Simulation summary

1. ZrTiZn2Cu2In2 in P-4m2: HSE06 N(E) within ~0.2 eV of EF 0.376 states/eV per atom
2. L12 ZrRh3 in Pm-3m, biaxial ε∥ = +1.2%, (111) plane: LDA (VWN) N(E) within ~0.2 eV of EF 0.936 states/eV per atom, average Fermi velocity 4.175 10⁵ m/s
3. Ta2Ir in I4/mcm: PBEsol N(E) within ~0.2 eV of EF 0.814 states/eV per atom, shear modulus (VRH average) 84.92 GPa, modulus of elasticity (Hill average) 229.7 GPa, elastic stiffness constant C11 381.0 GPa, elastic stiffness constant C12 221.0 GPa, elastic stiffness constant C13 169.2 GPa
4. 1T-SiTe2 in P-3m1: HSE06 N(E) within ~0.2 eV of EF 0.314 states/eV per atom, average Fermi velocity 5.581 10⁵ m/s
5. calcium rhodium carbide CaRh2C2 in Fddd: r2SCAN+SOC N(E) within ~0.2 eV of EF 0.437 states/eV per atom
6. CrB-type scandium monosilicide, at 2.5 GPa: PBEsol N(E) within ~0.2 eV of EF 0.512 states/eV per atom, average Fermi velocity 4.354 10⁵ m/s
7. NaCl-type indium phosphide, biaxial ε∥ = -0.5%, (110) plane: HSE06 N(E) within ~0.2 eV of EF 0.442 states/eV per atom, average Fermi velocity 7.690 10⁵ m/s, strain energy per atom 0.305 meV per atom, average in-plane stress (tensile positive) -0.620 GPa
8. GeSi2C2Sn in P3m1, shear strain of +5.4% between the [1-100] and [11-20] directions: r2SCAN N(E) within ~0.2 eV of EF 0.121 states/eV per atom, direction-averaged ωp 2.651 eV, ρ0λ averaged over transport directions 43.24 10⁻¹⁶ Ω m², strain energy per atom 10.70 meV per atom, shear component of the stress tensor 3.849 GPa
9. technetium nickel palladium selenide TcNiPdSe6 in P312: rev-vdW-DF2 (remark: doubtful: a missing or small moment may come from starting with too little spin, or none) N(E) within ~0.2 eV of EF 0.785 states/eV per atom, highest spin moment of any atom 0.000 μ_B
10. Ba-Zn-Cd compound BaZnCd3 in I4mm, constrained to the BaZnIn3 lattice: PBEsol N(E) within ~0.2 eV of EF 0.711 states/eV per atom
11. scandium ruthenium phosphide ScRuP in P-62m: r2SCAN+rVV10 N(E) within ~0.2 eV of EF 0.299 states/eV per atom
12. 3R-niobium diselenide, biaxial ε∥ = -1%, (0001) plane: r2SCAN+D3(BJ) N(E) within ~0.2 eV of EF 0.881 states/eV per atom, average Fermi velocity 2.434 10⁵ m/s, strain energy per atom 2.714 meV per atom, average in-plane stress (tensile positive) -2.097 GPa
13. Pt-Ni compound PtNi4 in I4/m: N12 N(E) within ~0.2 eV of EF 1.531 states/eV per atom, spin polarization near the Fermi level -75.50 %, highest spin moment of any atom 0.601 μ_B
14. Ca2Pd2CoNiP4 in C222: HSE06 N(E) within ~0.2 eV of EF 0.247 states/eV per atom, spin polarization near the Fermi level 10.39 %, highest spin moment of any atom 2.018 μ_B
15. AgTeF6 in Fm-3m, +2.4% biaxial strain in (111), no Poisson relaxation: HISS N(E) within ~0.2 eV of EF 0.276 states/eV per atom, strain energy per atom 3.565 meV per atom, average in-plane stress (tensile positive) 1.051 GPa
16. Cu2SnS3 in Imm2: LDA N(E) within ~0.2 eV of EF 0.053 states/eV per atom
17. Y4AsP2Se in P2/m, biaxial ε∥ = +1.5%, (001) plane: r2SCAN N(E) within ~0.2 eV of EF 0.213 states/eV per atom, strain energy per atom 5.375 meV per atom, average in-plane stress (tensile positive) 2.391 GPa
18. Ta2VCN2 in Cm, on the lattice of Ta2NbCN2: SG4 N(E) within ~0.2 eV of EF 0.593 states/eV per atom
19. HfZrCO in P4/mmm: OFR2 N(E) within ~0.2 eV of EF 0.355 states/eV per atom, average Fermi velocity 7.555 10⁵ m/s
20. Hf-Zr-Mo-Co compound HfZrMoCo in P4mm: MS-B86bl N(E) within ~0.2 eV of EF 0.862 states/eV per atom, average Fermi velocity 3.770 10⁵ m/s, spin polarization near the Fermi level -3.03 %, highest spin moment of any atom 1.136 μ_B
21. copper zirconium phosphide Cu2ZrP2 in P-3m1: HSE06 N(E) within ~0.2 eV of EF 0.085 states/eV per atom
22. titanium hafnium tantalum germanide TiHfTaGe6 in P2, at 3 GPa: r2SCAN N(E) within ~0.2 eV of EF 0.278 states/eV per atom
23. Pd-In compound Pd3In in Pm-3m: r2SCAN+SOC N(E) within ~0.2 eV of EF 0.719 states/eV per atom, average Fermi velocity 3.848 10⁵ m/s
24. Pt-Pd-In compound PtPdIn in C2/m, shear strain of +3.6% between the [010] and [001] directions: v2-sregTM N(E) within ~0.2 eV of EF 0.326 states/eV per atom
25. Cu3Si in P63/mmc: WC N(E) within ~0.2 eV of EF 0.263 states/eV per atom
26. L12 NbRu3 in Pm-3m, +2% uniaxial strain parallel to [001]: HISS N(E) within ~0.2 eV of EF 0.870 states/eV per atom, average Fermi velocity 6.011 10⁵ m/s, strain energy per atom 5.079 meV per atom, uniaxial stress σ (positive in tension) 5.213 GPa
27. Ta-W compound Ta5W in P-3m1, at 8 GPa: LDA N(E) within ~0.2 eV of EF 1.011 states/eV per atom
28. 1T-zirconium ditelluride, +3% [11-20] uniaxial strain, lateral dimensions fixed: r2SCAN+D3(BJ) N(E) within ~0.2 eV of EF 0.180 states/eV per atom, average Fermi velocity 3.464 10⁵ m/s, strain energy per atom 6.285 meV per atom, uniaxial stress σ (positive in tension) 2.146 GPa
29. lutetium carbide LuC8 in P6/mmm: optB86b-vdW N(E) within ~0.2 eV of EF 0.192 states/eV per atom
30. BaCu2AsP in I4mm: PBEsol N(E) within ~0.2 eV of EF 0.481 states/eV per atom, direction-averaged ωp 4.454 eV, unscreened plasma energy in the basal plane 4.768 eV, unscreened plasma frequency along c 3.747 eV, ρ0λ averaged over transport directions 13.83 10⁻¹⁶ Ω m², resistivity–mean free path product in the basal plane 12.22 10⁻¹⁶ Ω m²
31. Au-Zr-Al compound Au2ZrAl in P4/mmm, constrained to the Au2AgAl lattice: PBEsol (remark: doubtful) N(E) within ~0.2 eV of EF 0.635 states/eV per atom, average Fermi velocity 5.344 10⁵ m/s
32. barium lanthanum copper germanide BaLaCu2Ge2 in P4mm: HSE06 N(E) within ~0.2 eV of EF 0.345 states/eV per atom, shear modulus (VRH average) 26.74 GPa, modulus of elasticity (Hill average) 65.90 GPa, elastic stiffness constant C11 105.0 GPa, elastic stiffness constant C12 21.63 GPa, elastic stiffness constant C13 25.74 GPa